DFT results

formula, case, functional, remark, isotropic ⁶⁹Ga hyperfine coupling [MHz], principal ⁶⁹Ga hyperfine value (smallest in size) [MHz], principal ⁶⁹Ga hyperfine value (middle in size) [MHz], principal ⁶⁹Ga hyperfine value (largest in size) [MHz]
a-GaZnO (Ga:Zn = 2:1), "Ga atom (neighbours O at 1.80, 1.84, 1.85 and 1.89 Å; nearest metal Ga at 2.95 Å; 4.45 Å from the defect) at an O vacancy (charge +1; the missing O was bonded to 2 Ga and 1 Zn; nearest metals Ga at 1.6 Å, Zn at 1.8 Å, Ga at 3.1 Å, Zn at 3.3 Å and Ga at 3.5 Å)", LAK on r²SCAN geometries, not checked against measurements; a learned potential made the glass; the isotropic part lacks core polarization; this form is never the stable one in HSE06, 79.8, 76.2, 76.3, 86.9